Simulation summary

[PBE0-D3(BJ)//ωB97X-D3(BJ)] gaseous Y(OH), name: hydroxoyttrium (remark: not checked against measurements): IP_vert = 6.04 eV, IE_ad = 5.99 eV
[DFT-r2SCAN] ordered Hf₀.₅Zr₀.₅O₂ in Pc, no. 7, defect pair of a zirconium vacancy and a hydrogen interstitial defect, polar orthorhombic phase, Hf and Zr in alternate (001) planes, charge -1, C1 symmetry, atom: the defect's O, with 1 O, 1 Zr and 2 Hf as neighbours: highest single-atom vibrational wavenumber with all other atoms frozen = 643 cm-1, Einstein wavenumber along the intermediate principal axis (all other atoms fixed) = 503 cm-1, lowest vibrational wavenumber from the single-atom partial Hessian (all other atoms frozen) = 283 cm-1
[r2SCAN + SOC + Boltzmann transport with a constant mean free path] Ta5GeB2 in I4/mcm, r2SCAN structure (remark: the same calculation in r2SCAN missed its lab check): ordinary low-field Hall coefficient RH for B ∥ a at 295 K (negative for electrons) = 5.55 ×10⁻¹⁰ m³/C, ordinary part of the weak-field Hall coefficient at 295 K for H//c (RH < 0 if electron-like) = 3.88 ×10⁻¹⁰ m³/C, ordinary RH at 295 K (low-field limit, directional average, negative if electron-like) = 4.99 ×10⁻¹⁰ m³/C
[PBE0-D3(BJ)//ωB97X-D3(BJ)] gas-phase dissociative ionization e⁻ + GeMe3F → GeMe3⁺ + F + 2 e⁻ (remark: not checked against measurements): thermochemical threshold Eth(0 K) = 11.87 eV
[r2SCAN+rVV10] anatase TiO₂:Y,H (1 Y replacing Ti, 1 interstitial H, 16-formula-unit cell), most stable configuration found, fully relaxed, Pm symmetry, ideal anatase axes, a ≤ b (remark: not checked against measurements): lattice parameter a = 3.795 Å, unit-cell edge length b = 3.800 Å, lattice parameter c = 9.721 Å, cell volume per formula unit = 35.04 Å^3, largest deviation of α, β or γ from 90° = 0.4 °
[rev-vdW-DF2] N adatom overlayer on Mo(111), A = 1.2 nm²: average formation energy per adsorbate at a coverage of 0.8 nm⁻², relative to gas-phase N₂ = -1.58 eV, average formation energy per adsorbate at a coverage of 5.8 nm⁻², relative to gas-phase N₂ = -1.61 eV
[B2GP-PLYP-D3(BJ)//ωB97X-D3(BJ)] gas-phase dissociative ionization e⁻ + SiEtF2 → SiF2 + C2H5⁺ + 2 e⁻ (remark: not checked against measurements): thermochemical threshold Eth(0 K) = 9.72 eV
[DFT-r2SCAN] amorphous indium gallium zinc oxide with an atomic ratio of In:Ga:Zn = 4:2:3, In atom (bonded to 6 O at 2.08 to 2.32 Å), defect-free, melt-quenched sample 2 (remark: such values missed their lab check, which had only other elements; a learned potential made the glass; the sign means little, as η is near 1): C_Q(¹¹⁵In) = -149 MHz, quadrupolar asymmetry = 0.90
[ωB97M-V//r2SCAN+rVV10] bulk GaF3 in R-3c, etch reaction GaF3(s) + 3 Hacac(g) → Ga(acac)3(g) + 3 HF(g) (remark: only r2SCAN+rVV10 has a lab check's verdict): ΔE_rxn per atom removed (overall reaction) = 1.38 eV
[HSE06 ΔSCF on r2SCAN geometries] amorphous InGaZnO₄ cooled from the melt at 3 K/ps, O atom (of a hydroxyl; neighbours Ga at 1.84 Å (which has 4 O), Ga at 1.99 Å (3 O); H at 1.017 Å; 1.02 Å from the defect) at interstitial H (charge -1; as a hydroxyl; nearest metals Ga at 2.4 Å, Ga at 2.4 Å, Zn at 2.5 Å, In at 3.1 Å and In at 3.2 Å) (remark: a learned potential made the glass; metals trap two of the electrons, and in HSE06 such forms are almost never as stable as charge +1; includes a lasting rearrangement of the glass; without the cell's charged background, about 0.2 eV higher per unit of positive charge): O 1s chemical shift in binding energy, referenced to the average of all O sites in the defect-free film = 0.96 eV
[r2SCAN on r2SCAN+rVV10 geometries] methyl-terminated OSG (SiCOH) with Me/Si ≈ 0.33 (Si₃₀C₁₀O₅₅H₃₀ cell), one N2 molecule, min.-energy site, 1 cell, d(center–nearest atom) = 3.42 Å in pristine glass, min. contact d(N···H) = 3.15 Å (remark: not checked against measurements; the glass is a bond-switching model): binding energy of the dissolved species in the host (free gas as zero, negative if bound) = -0.09 eV
[LC-ωPBE-D3(BJ)/SMD//B3LYP-D4] H₃PO₄-aided reaction of Si(NH₂)(OH)₂-N(SiH₃)₂ (SiN cluster model) with liquid water to break the Si-N bond, associative attack at 1 molar etchant, with 3 more water molecules included explicitly (remark: this method missed its lab check; the change with temperature is unreliable; ωB97M-V's Si-N barriers are far below those from measured etch rates): log10 of the pseudo-first-order Eyring rate constant per bond in s⁻¹ at 80 °C and 1 mol/L etchant = 8.7, log10 of the pseudo-first-order Eyring rate constant per bond in s⁻¹ at 160 °C and 1 mol/L etchant = 7.5
[scalar-relativistic r2SCAN] isolated neutral Na–Ar diatomic system, lowest-energy state found, separate α and β spatial orbitals (remark: spin-contaminated, so the true ground state's may differ): net number of unpaired spins at a separation of 0.3 Å = 1, net number of unpaired spins at a separation of 0.5 Å = 1
[optB88-vdW//rev-vdW-DF2] the reaction Co(acac)2* + O* → Co(CH3C(O)CHC(CH2)O)(acac)* + OH* on Co(0001), acac: acetylacetonate (remark: the same calculation in rev-vdW-DF2 missed its lab check; the barrier may be too low, as DFT didn't follow the whole path): ETS − EIS, with the reactants adsorbed separately as the initial state = 0.84 eV
[LAK] lanthanum rhodium silicide LaRhSi₃ in I4mm, no. 107, at the r2SCAN equilibrium geometry: product of bulk resistivity and electron mean free path for current along a, with constant mean free path = 16.6 ×10⁻¹⁶ Ω m², (ρ₀λ)_c, constant mean free path = 18.2 ×10⁻¹⁶ Ω m², ρλ product (constant mean free path, from the direction-averaged conductivity) = 17.1 ×10⁻¹⁶ Ω m²
[DFT-r2SCAN] wurtzite gallium nitride, substitutional beryllium impurity at the gallium site, net magnetization 1 μB (q = 0), 0 μB (q = -1) (remark: one charge would lose its carrier to a band; this level is far from its measurements; this method missed its lab check): (-/0) CTL above the VBM = -0.06 eV, (-/0) CTL below the CBM = 2.42 eV [measured: GaN (wurtzite, P63mc): defect level above the valence band = 0.09 eV (for Be, acceptor, Ga site), defect level above the valence band = 250 meV, or 0.25 eV (for Be, acceptor, Ga site)]